- second transition state in the aqueous oxidation of the Si-H bond of SiF3-H by ClO⁻, 3 further explicit waters, etchant at 1 mol/L, multistep oxidation; at this point: Si-O forms: ωB97M-V/SMD//B3LYP-D4 Si-H Wiberg bond order (bond to the leaving group) 0.78, net atomic charge of the silicon centre from intrinsic atomic orbitals 1.75 e, q_IAO(leaving H) -0.25 e, forming-bond Si–O Wiberg index 0.08
- first transition state in the aqueous cleavage of the Si-H bond of SiH-H on an edge of a ten-atom cage cut from silicon and capped with H, as on a (100) face (a cluster model of silicon) by OH⁻ with N(CH3)4⁺, 3 further explicit waters, etchant at 1 mol/L, its parts already together, associative path; at this point: Si-O forms: ωB97M-V/SMD//B3LYP-D4 Si-H Wiberg bond order (bond to the leaving group) 0.84, net atomic charge of the silicon centre from intrinsic atomic orbitals 0.32 e, q_IAO(leaving H) -0.21 e, forming-bond Si–O Wiberg index 0.15
- second transition state in the aqueous cleavage of the Si-H bond of Si(SiH3)(OH)2-H (a cluster model of silicon) by OH⁻ with N(CH3)4⁺, 3 further explicit waters, etchant at 1 mol/L, its parts already together, associative path; at this point: Si-H breaks and H transfer: ωB97M-V/SMD//B3LYP-D4 Si-H Wiberg bond order (bond to the leaving group) 0.18, net atomic charge of the silicon centre from intrinsic atomic orbitals 1.46 e, q_IAO(leaving H) -0.54 e
- the intermediate in the aqueous cleavage of the Si-H bond of Si-H on the dimer of a nine-atom cage cut from Si(100) and capped with H (a cluster model of silicon) by water (helped by NH3), 3 further explicit waters, etchant at 1 mol/L, associative path; at this point: adduct: ωB97M-V/SMD//B3LYP-D4 Si-H Wiberg bond order (bond to the leaving group) 0.88, net atomic charge of the silicon centre from intrinsic atomic orbitals 0.41 e, q_IAO(leaving H) -0.15 e, Wiberg bond order (WBO) of the new silicon–oxygen bond 0.38